Simulation summary

Q: What does r²SCAN give for 3R-RhCuO2 (temperature: 300)?
A: The r2SCAN Boltzmann-transport lattice thermal conductivity κ_l along the best-conducting direction at 300 K is 79.19 W/(m·K), the smallest eigenvalue of the κ_L tensor at 300 K (r2SCAN-BTE) is 78.95 W/(m·K), the κ_L anisotropy (max/min) at 300 K from the r²SCAN phonon BTE is 1.00, the κ_L (avg., isotopically pure, 300 K, r2SCAN-BTE) is 81.63 W/(m·K), the mean ratio of phonon line width to phonon frequency at 300 K (DFT-BTE, r2SCAN) is 0.5 % and the off-diagonal fraction κ_OD/κ_L at 300 K (BTE, r2SCAN) is 0.0 %.

Task: estimate the r²SCAN+rVV10 result for Zn5Li4Si3 in No. 187.
Answer: formation energy -0.14 eV atom⁻¹

Task: estimate the r²SCAN result for Ti2La3N6 in No. 139.
Answer: r2SCAN square-wire resistivity ρ (w = 8 nm, T = 300 K) 57.5 uOhm cm

Q: What does time-dependent r²SCAN give for Ru2NbAl in Fm-3m?
A: The TDDFT principal electron energy-loss peak position is 24.2 eV.

Task: estimate the r²SCAN result for MoV2P in No. 131.
Answer: formation energy -0.56 eV atom⁻¹

Experimentally, V2Tl4O7 (phase not stated) has a density of 8.21 g/cm³ (292 K).
Q: What does r²SCAN give for V2Tl4O7 in No. 166?
A: The crystal density is 5.72 g/cc, the ΔE vs. competing phases is 58 meV atom⁻¹ and the E_coh per atom is 4.70 eV atom⁻¹.

Q: What does r²SCAN give for AlCdSbTe in No. 31?
A: The optical dielectric constant calculated with r2SCAN is 8.89.

Q: What does r²SCAN give for TaNS in No. 59?
A: The crystal density is 6.97 g/cc, the ΔE vs. competing phases is -11 meV atom⁻¹ and the E_coh per atom is 6.38 eV atom⁻¹.

Task: estimate the HSE06+D3 result for InN2H6F3 in No. 12.
Answer: calculated E_gap 6.21 eV

Task: estimate the GGA-PBEsol result for Sn2NaKO3 in No. 1.
Answer: formation energy -1.43 eV atom⁻¹

Q: What does r²SCAN with spin-orbit coupling give for Mg5SrSbAs3 in No. 156?
A: The energy gap from the r2SCAN meta-GGA with spin-orbit interaction is 0.93 eV.

Task: estimate the r²SCAN, of the electrons alone, at long wavelengths result for BaCa3Zr4O12 in R3.
Answer: refractive index n 2.074 and birefringence Δn 0.010

Task: estimate the r²SCAN result for PbTh2 in No. 62.
Answer: cell volume per atom 31.2 Å3/atom

Task: estimate the derived from HSE06 and from r²SCAN's bands with HSE06's correction to the gap (with spin-orbit coupling) result for HoKS2 in No. 194 (temperature: 300, carriers: holes, doping: 19) (remark: 4f levels left out).
Answer: calculated band gap with SOC 3.14 eV

Q: What does HSE give for Pb2Rb2O3 in No. 166?
A: The cell volume per atom is 25.0 Å3/atom.

Task: estimate the r²SCAN+U result for CoNi2RbO6 in No. 162.
Answer: calculated E_gap 1.90 eV

Experimentally, CuN3 (I41/a) has a band gap of 4.17 eV.
Q: What does HSE give for CuN3 in No. 141?
A: The calculated direct gap E_g^dir is 2.35 eV.

Task: estimate the the Bethe-Salpeter equation for an X-ray absorption spectrum (on r²SCAN's bands) result for beta-BeO2H2.
Answer: σ_abs at the first Be K-edge XAS peak (BSE) 8.300 Mb

Task: estimate the r²SCAN+rVV10 result for LiNO3 in No. 167.
Answer: pressure coefficient of the mean refractive index 8.71 10⁻³ per GPa, maximum stress-optic constant C 5 per TPa, largest longitudinal-mode acousto-optic figure of merit 3.07 10⁻¹⁵ s³/kg and maximum Brillouin figure of merit n⁷p²/(ρv) 173.2 10⁻⁹ m² s/kg

Task: estimate the r²SCAN result for Pt2KB2 in No. 63.
Answer: calculated E_gap 0.00 eV

Task: estimate the HSE result for TiURb2O6 in No. 160.
Answer: calculated E_gap 3.46 eV

Task: estimate the r²SCAN+rVV10 result for AuCuNa4As2 in No. 51.
Answer: electron density-of-states effective mass 0.33 m_e, smallest principal value of the conduction-band effective mass tensor 0.07 m_e, electron effective mass in the heaviest direction 0.94 m_e, vertical energy gap from the conduction band edge to the next band up 0.24 eV, hole density-of-states effective mass 0.74 m_e and smallest principal effective mass of holes 0.05 m_e

Task: estimate the GGA-PBEsol result for NaCaHg in Pnma.
Answer: cell volume per atom 28.4 Å3/atom

Task: estimate the r²SCAN, averaged at 300 K result for HgSbO3 in No. 162.
Answer: average effective mass of holes 0.81 m_e

Q: What does HSE give for LiCuSe in P4/nmm?
A: The cell volume per atom is 16.0 Å3/atom.

Q: What does r²SCAN give for Cr2FeSe4 in No. 12?
A: The electron density-of-states effective mass is 11.84 m_e, the smallest principal value of the conduction-band effective mass tensor is 5.28 m_e, the electron effective mass in the heaviest direction is 33.35 m_e, the vertical energy gap from the conduction band edge to the next band up is 0.19 eV, the hole density-of-states effective mass is 3.39 m_e and the smallest principal effective mass of holes is 1.16 m_e.

Q: What does r²SCAN give for GeSi2C3 in No. 36?
A: The high-frequency dielectric constant is 6.96, the frequency of the softest optical mode at the Brillouin-zone center is 202 cm^-1, the frequency of the highest optical mode at the Γ point (LO–TO splitting included) is 940 cm^-1 and the reciprocal effective permittivity for polarons (1/ε∞ − 1/ε0) is 0.0460.

Measurements on BNH2 (tetragonal, P41212) find a density of 1.115 g/cm³ (115 K, calculated from lattice parameters).
Q: What does r²SCAN+D4 give for BNH2 in No. 156?
A: The crystal density is 1.83 g/cc and the ΔE vs. competing phases is 43 meV atom⁻¹.

Q: What does r²SCAN, for the best-conducting or the mean polarisation give for PdCa2SiC6 in No. 187?
A: The energy of the lowest-lying plasmon mode for the most conducting or the mean polarization is 19.29 eV.

Q: What does r²SCAN give for ReHfNaH6 in No. 216?
A: The magnetic moment per atom is 0.00 Bohr magnetons per atom.

Task: estimate the r²SCAN result for Ca2Na2I3Br3 in No. 146.
Answer: crystal density 3.52 g/cc and E_coh per atom 3.29 eV atom⁻¹

Q: What does r²SCAN give for CdTh(PO4)2 in Pc?
A: The formation energy is -2.77 eV atom⁻¹.